Simulation summary

| Compound | Space group | Functional | Calculated E_g (GLLB-SC) [eV] |
|---|---|---|---|
| CsAlMo2O8 | P-3m1 | GLLB-SC | 6.17 |